Simulation summary

DFT (r2SCAN) gives Ir3SiGe (space group P2/m, #10) (1 + 1 superlattice) a mean Si–neighbor distance (8 nearest neighbors) of 2.510 Å and a mean Ge–neighbor distance (8 nearest neighbors) of 2.537 Å.